First-principles data

## bare (-111) surface of monoclinic ZrO₂, Ti atom (in I3Ti; bonded to 3 I, and to 2 O of the surface) of reacted TiI4 (split into I3Ti (on O and Zr) and I (on Zr)), coverage 0.75 per nm²
PBEsol ΔSCF on r2SCAN+rVV10 geometries results
remark: not checked against measurements; other products may be lower; less sure, as electrons probably drifted into a level that the hole pulls down; less sure for a transition metal in a compound
core-level Ti 2p3/2 binding-energy shift (relative to Ti bonded to 4 I in gaseous titanium tetraiodide): -1.04 eV

## the reaction Nb(CH3)3Cl2* → Nb(CH3)2Cl2* + CH3* on Si-terminated NbSi2(10-12) precovered with 6.5 CH3 per nm², 1.53 nm² cell
r2SCAN+rVV10//rev-vdW-DF2 results
remark: the same calculation in rev-vdW-DF2 missed its lab check on clean surfaces' barriers; the surface itself rearranges; the barrier may be far too high, as the path may not begin at the reactant's lowest pose; the saddle has no imaginary mode on a rigid slab; the layer rearranges into a higher form than its reference, and a lower one may exist; may include a further rebuilding of the surface
activation barrier relative to the adsorbed reactant: 1.63 eV

## HfO₂/SiO₂/strained-Si₀.₅Ge₀.₅(001) stack (Si in-plane lattice parameter), O atom (bonded to 2 Si at 1.64 to 1.65 Å with an angle of 167°; 2.6 Å into the amorphous SiO2 from the Si0.5Ge0.5/SiO2 interface at the channel's lower face) in a stack
HSE06 ΔSCF results
remark: atoms' shifts narrowly missed their lab check; one small model of the interface; the alloy is an ordered stand-in
O 1s photoelectron peak shift in binding energy, zeroed at the mean line within the amorphous SiO₂ film on the channel's upper side: 0.15 eV

## amorphous 1:1:2 indium-gallium-zinc oxide, O atom (bonded to 2 In and 1 Ga; 2.42 Å from the defect) at interstitial H (charge -1; as a hydroxyl; nearest metals Zn at 2.4 Å, In at 2.6 Å, In at 2.7 Å, Ga at 2.9 Å and Zn at 2.9 Å)
r2SCAN results
remark: such values missed their lab check; a learned potential made the glass; it may ionize in a larger cell; metals trap two of the electrons, and in HSE06 such forms are almost never as stable as charge +1; includes a lasting rearrangement of the glass
C_Q(¹⁷O): 4.32 MHz
η (EFG): 0.69

## gas-phase abstraction Al(CH₃CH(CH₃)O)(CH₃)₂ + H → Al(CH₃C(CH₃)O)(CH₃)₂ + H₂
ωB97M-V//ωB97X-D3(BJ) results
remark: this method missed its lab check on activation energies
ΔH‡ (298 K, doublet path, vs. separated reactants): 17.9 kJ/mol

## silicon carbide (space group #216), in shear on (110) along [1-10], other stresses relaxed
r2SCAN results
Si-C bond length (most elongated bond of this type) under a shear strain of 17.5%: 1.897 Å
Si-C bond length (most elongated bond of this type) under a shear strain of 21%: 1.901 Å
Si-C bond length (most elongated bond of this type) under a shear strain of 24.5%: 1.906 Å
Si-C bond length (most elongated bond of this type) under a shear strain of 28%: 1.912 Å
Si-C bond length (most elongated bond of this type) under a shear strain of 31.5%: 1.919 Å
Si-C bond length (most elongated bond of this type) under a shear strain of 35%: 1.927 Å

## (0001) face of beta-Si₃N₄ bearing 6.0 fluorine atoms and 6.0 NH per square nanometer, etch step (*N)2SiF2 + Cl(g) → (*N)SiClF2 + *N• (Cl• breaking the Si-N back bond, from the Si side; once the site has reacted with 1 HF; the site also has a dative bond to *NH2), 1.50 nm² cell
HSE06-D3(BJ)//r2SCAN+rVV10 results
remark: this method missed its lab check on barriers; any barrier to the etchant's arrival is left out; other bonds change too; semilocal DFT tends to lower or remove radicals' barriers; the saddle covers only a later part of the step; the saddle covers only part of the step; the saddle may be that of another motion
activation barrier in the reverse direction: 0.56 eV

## gaseous Ru(allyl)(CO)2, name: (allyl)dicarbonylruthenium
binary-encounter-Bethe (BEB) theory on G0W0 levels//ωB97X-D3(BJ) results
remark: not checked against measurements
maximum total EI cross section: 20.7 Å²
electron energy at which the ionization cross section peaks: 78 eV

## clean (110) surface of GaP, etch step (*Cl)(*PCl)GaCl2 → the surface without it + GaCl3(g) (GaCl3 leaving; once the site has reacted with 3 Cl2), 1.25 nm² cell
HSE06-D3(BJ)//r2SCAN+rVV10 results
remark: not checked against measurements
E_rxn to the isolated products: 1.47 eV

## otherwise adsorbate-free GaSb(110) surface, reaction AsH3(g) + Cl* → AsH2* + HCl(g) (exchange with a surface group; the molecule's H atom bonds to the surface group's Cl atom, and the rest of the molecule stays on the surface) at a surface Ga atom, a neighbouring Sb bears H, 1.58 nm² cell
rev-vdW-DF2//r2SCAN+rVV10 results
remark: not checked against measurements
activation energy from the adsorbed state: 0.72 eV
E_TS relative to separated reactants: 0.11 eV
reverse barrier from the adsorbed products: 0.06 eV
overall reaction barrier, maximum energy rise from any state to a subsequent state, including product desorption: 1.12 eV

## Ir (space group Fm-3m), randomly placed S atoms on Ir sites, 5.8 per 100 lattice sites
LDA on PBEsol geometries results
remark: not fully relaxed
g(E_F), electronic density of states per atom at the Fermi level: 0.90 states/(eV atom)

## ZrSiO4 (space group I41/amd), Al on Si's site next to F on O's site, in its lowest form at each charge
DD-r2SCAN results
remark: the supercell may bias an open shell's anisotropy; not checked against measurements
min eig(P_ij), elastic dipole tensor, q = +1, E_F − E_VBM = 0 (positive for expansion): 4.7 eV
P_2 (principal elastic dipole components ordered P_1 ≤ P_2 ≤ P_3, positive = expansive), q = +1, E_F = E_VBM: 7.2 eV
largest principal value of the elastic dipole tensor in charge state +1 with the Fermi level at the VBM (positive for lattice expansion): 13.0 eV

## indium gallium oxide (amorphous, 1 In per 5 Ga), O atom (bonded to 3 Ga; 3.05 Å from the defect) at interstitial H (charge -1; as H on metal; nearest metals Ga at 1.5 Å, Ga at 2.3 Å, Ga at 2.9 Å, Ga at 3.3 Å and In at 3.4 Å)
r2SCAN results
remark: not checked against measurements; a learned potential made the glass; usually not the lowest form at this charge; without the cell's charged background, about 0.2 eV higher per unit of positive charge; with the core hole its sign may differ
initial-state O 1s core-level shift (CLS) from the mean O binding energy in the defect-free film: -0.11 eV
initial-state O 1s core-level binding energy shift relative to the same atom in the defect-free structure: -0.14 eV

## wurtzite aluminum nitride (space group #186), Pd_Al, charge -1, spin 1, about Cs symmetry, nucleus: N with 3 Al at 1.84 to 1.85 Å and 1 Pd at 2.13 Å, 2.13 Å from the atom with the most spin, mean of 2 alike
HSE06 results
local p-channel spin population (PAW-sphere projection): 0.136 electrons

## Si3N4 on the polar faces of Al0.25Ga0.75N, Al atom (bonded to 4 N at 1.85 to 1.95 Å; 4.3 Å from the defect's centre; 1.3 Å into the Al0.25Ga0.75N from the interface at the N face (000-1) of Al0.25Ga0.75N) at interstitial H (charge +1; 5.1 Å into the Al0.25Ga0.75N from the interface at the N face (000-1) of Al0.25Ga0.75N) in a stack
HSE06 ΔSCF results
remark: atoms' shifts narrowly missed their lab check; one small model of the interface; the frozen core made Al's shifts 12% off in test molecules
Al 2p core-level shift (CLS) from the mean binding energy inside the Al₀.₂₅Ga₀.₇₅N in the absence of the defect: 0.84 eV

## indium zinc oxide (amorphous, 1 In per 3 Zn), O atom (bonded to 1 In and 3 Zn; 2.80 Å from the defect) at interstitial H (charge +1; as a hydroxyl; nearest metals Zn at 2.3 Å, Zn at 2.4 Å, In at 2.7 Å, Zn at 2.9 Å and Zn at 3.2 Å)
HSE06 on r2SCAN geometries results
remark: such values missed their lab check; a learned potential made the glass; includes a lasting rearrangement of the glass
C_Q(¹⁷O): 2.59 MHz